{"formula": "amorphous Ta2O5 with 4.7 OH/nm²", "case": "reaction SiMe3(NMe2) → SiMe3* + NMe2* (SiMe3(NMe2) = (dimethylamino)trimethylsilane), 1.27 nm² cell, gas at 10 Pa", "xc": "transition-state theory on optB88-vdW//r2SCAN+rVV10", "remark": "r2SCAN+rVV10 missed its lab check on sticking probabilities; one patch of a glass that a learned potential made; the slab has a lower form; with estimated vibrations", "log10 of the first-order rate constant for reaction of the adsorbed species, in s⁻¹, at 250 °C": 5.7}
{"formula": "a-SiO2 (OH coverage 4.1 nm⁻²) after O-H(surf) + Ru(PhEt)(Et-chd)(g) → O-Ru(PhEt)(Et-chd·H)(surf)", "case": "reaction Ru(PhEt)(Et-chd·H)* + H2 → Ru(Et-chd·H)(H2)* + PhEt, 1.45 nm² cell, gas at 10 Pa", "xc": "transition-state theory on rev-vdW-DF2//r2SCAN+rVV10", "remark": "not checked against measurements; a lower path may exist; from a constrained structure, not a true saddle; one patch of a glass that a learned potential made; the precursor's own reaction is doubtful; the slab has a lower form; with estimated vibrations", "log10 of the first-order rate constant for reaction of the adsorbed species, in s⁻¹, at 250 °C": -9.2}
{"formula": "amorphous Al2O3 with 7.2 OH per nm²", "case": "reaction CoCp(CO)2 → Co(C5H5)(CO)* + CO (CoCp(CO)2 = dicarbonyl(cyclopentadienyl)cobalt), 1.11 nm² cell, gas at 10 Pa", "xc": "transition-state theory on HSE06-D3(BJ)//r2SCAN+rVV10", "remark": "r2SCAN+rVV10 missed its lab check on sticking probabilities; includes a surface proton's move; its electronic state is in doubt; one patch of a glass that a learned potential made; the slab has a lower form; with estimated vibrations", "log10 of the first-order rate constant for reaction of the adsorbed species, in s⁻¹, at 250 °C": 1.0}
{"formula": "β-Si3N4(0001) with 6.0 × 10¹⁴ cm⁻² OH and 6.0 × 10¹⁴ cm⁻² NH", "case": "reaction N-H* + hexyne → N-(hexyne·H)* (hexyne = 3-hexyne), 1.50 nm² cell, gas at 10 Pa", "xc": "transition-state theory on HSE06-D3(BJ)//r2SCAN+rVV10", "remark": "r2SCAN+rVV10 missed its lab check on sticking probabilities; a higher saddle may lie on the way; an unconfirmed saddle; the slab has a lower form; with estimated vibrations", "log10 of the first-order rate constant for reaction of the adsorbed species, in s⁻¹, at 250 °C": -22.9}
{"formula": "bare Mo(110) slab", "case": "reaction [C2H3N3]* + Mo(CO)6 → [C2H3N3]Mo(CO)5* + CO at a full inhibitor layer of 1,2,4-triazole (bound by triazole → C2H3N3*; 2.6 per nm²), 1.54 nm² cell, gas at 10 Pa", "xc": "transition-state theory on rev-vdW-DF2//r2SCAN+rVV10", "remark": "not checked against measurements; from a constrained structure, not a true saddle; with estimated vibrations", "log10 of the first-order rate constant for reaction of the adsorbed species, in s⁻¹, at 250 °C": 1.9}
{"formula": "amorphous HfO2 with 6.7 OH/nm²", "case": "reaction O-[C3H9Si]* + Hf(NMe2)4 → O-Hf(NMe2)3* + [C3H9Si]NMe2 (Hf(NMe2)4 = tetrakis(dimethylamido)hafnium) at a full inhibitor layer of hexamethyldisilazane (bound by SiMe3(NHSiMe3) + H* → SiC3H9* + SiC3H11N; 2.5 per nm²), 1.19 nm² cell, gas at 10 Pa", "xc": "transition-state theory on optB88-vdW//r2SCAN+rVV10", "remark": "not checked against measurements; an unconfirmed saddle; one patch of a glass that a learned potential made; other bonds change too; with estimated vibrations", "log10 of the first-order rate constant for reaction of the adsorbed species, in s⁻¹, at 250 °C": -9.8}
{"formula": "Si(100)-(2×1):H with one H per dimer atom", "case": "reaction Hacac → acac* + H* (by O-H scission, opening one of the surface's Si-Si bonds; Hacac = acetylacetone (enol)), 1.18 nm² cell, gas at 10 Pa", "xc": "transition-state theory on optB88-vdW//r2SCAN+rVV10", "remark": "r2SCAN+rVV10 missed its lab check on sticking probabilities; the saddle may be that of another motion; with estimated vibrations", "log10 of the first-order rate constant for reaction of the adsorbed species, in s⁻¹, at 250 °C": -0.1}
{"formula": "bare W(110) slab", "case": "reaction [C5H7N2]* + Mo(CO)6 → [C5H7N2]Mo(CO)5* + CO at a full inhibitor layer of 1,3-dimethylimidazol-2-ylidene (bound by IMe → C5H7N2* + ½ H2; 3.4 per nm²), 1.48 nm² cell, gas at 10 Pa", "xc": "transition-state theory on optB88-vdW//r2SCAN+rVV10", "remark": "not checked against measurements; from a constrained structure, not a true saddle; with estimated vibrations", "log10 of the first-order rate constant for reaction of the adsorbed species, in s⁻¹, at 250 °C": -24.7}
{"formula": "bare Pt(111) slab", "case": "reaction HfCp2Cl2 → Hf(C5H5)2Cl* + Cl* (HfCp2Cl2 = dichlorobis(cyclopentadienyl)hafnium), 1.07 nm² cell, gas at 10 Pa", "xc": "transition-state theory on rev-vdW-DF2//r2SCAN+rVV10", "remark": "this method missed its lab check on sticking probabilities; a lower, reacted state exists; its electronic state is in doubt; the saddle covers only part of the step; the saddle may be that of another motion", "log10 of the first-order rate constant for reaction of the adsorbed species, in s⁻¹, at 250 °C": 10.3}
{"formula": "amorphous TiO2 with 4.1 OH/nm²", "case": "reaction O-H* + Hf(NMe2)4 → O-Hf(NMe2)3* + HNMe2 (Hf(NMe2)4 = tetrakis(dimethylamido)hafnium) at a full inhibitor layer of butylphosphonic acid (bound by BuPO3H2 + OH* → PC4H10O3* + H2O; 3.4 per nm²), 1.46 nm² cell, gas at 10 Pa", "xc": "transition-state theory on rev-vdW-DF2//r2SCAN+rVV10", "remark": "not checked against measurements; from a constrained structure, not a true saddle; one patch of a glass that a learned potential made; with estimated vibrations", "log10 of the first-order rate constant for reaction of the adsorbed species, in s⁻¹, at 250 °C": -51.4}
{"formula": "amorphous WO3 with 4.1 × 10¹⁴ OH/cm² (model of W native oxide)", "case": "reaction O-H* + MoO2Cl2 → O-MoO2Cl* + HCl at a full inhibitor layer of butanethiol (bound by BuSH + OH* → C4H9S* + H2O; 4.1 per nm²), less one molecule per cell,, 1.46 nm² cell, gas at 10 Pa", "xc": "transition-state theory on rev-vdW-DF2//r2SCAN+rVV10", "remark": "not checked against measurements; one patch of a glass that a learned potential made; with estimated vibrations", "log10 of the first-order rate constant for reaction of the adsorbed species, in s⁻¹, at 400 °C": 4.4}
{"formula": "bare Ru(0001) slab", "case": "reaction [C6H6N]* + Hf(MeCp)2Me(OMe) → Me* + [C6H6N]Hf(MeCp)2(OMe)* (Hf(MeCp)2Me(OMe) = methoxo(methyl)bis(methylcyclopentadienyl)hafnium) at a full inhibitor layer of aniline (bound by aniline → C6H6N* + ½ H2; 1.9 per nm²), 1.57 nm² cell, gas at 10 Pa", "xc": "transition-state theory on rev-vdW-DF2//r2SCAN+rVV10", "remark": "not checked against measurements; with estimated vibrations", "log10 of the first-order rate constant for reaction of the adsorbed species, in s⁻¹, at 250 °C": 5.8}
{"formula": "TiN (100), bare", "case": "reaction RuCp2 → C10H9Ru* + H* (by C-H scission, with the H going to the surface's N; RuCp2 = bis(cyclopentadienyl)ruthenium) at a full inhibitor layer of 3-hexyne (bound by hexyne → C6H9* + ½ H2; 2.8 per nm²), less one molecule per cell,, 1.78 nm² cell, gas at 10 Pa", "xc": "transition-state theory on rev-vdW-DF2//r2SCAN+rVV10", "remark": "not checked against measurements; with estimated vibrations", "log10 of the first-order rate constant for reaction of the adsorbed species, in s⁻¹, at 250 °C": 0.2}
{"formula": "clean TiSi2(001) with the C54 structure", "case": "reaction Ru(tmm)(CO)3 → Ru(tmm)(CO)2* + CO* (Ru(tmm)(CO)3 = tricarbonyl(trimethylenemethane)ruthenium) at a full inhibitor layer of butanethiol (bound by BuSH → C4H9S* + H*; 5.1 per nm²), 1.57 nm² cell, gas at 10 Pa", "xc": "transition-state theory on optB88-vdW//r2SCAN+rVV10", "remark": "not checked against measurements; a surface atom is drawn up, over an unknown barrier; from a constrained structure, not a true saddle; other bonds change too; the slab has a lower form; with estimated vibrations", "log10 of the first-order rate constant for reaction of the adsorbed species, in s⁻¹, at 250 °C": -24.2}